First-principles data

- monoclinic HfO2, barium-vacancy pair (Ba_Hf–V_O), O sublattice position coordinated by 3 Hf atoms, mean separation 2.08 Å, total spin magnetization 1 μB (charge state -1), 0 μB (charge state -2): DD-r²SCAN mass-weighted lattice relaxation ΔQ between the -1 and -2 charge states 3.02 amu^½ Å, maximum displacement of any atom between the q = -1 and q = -2 geometries 0.16 Å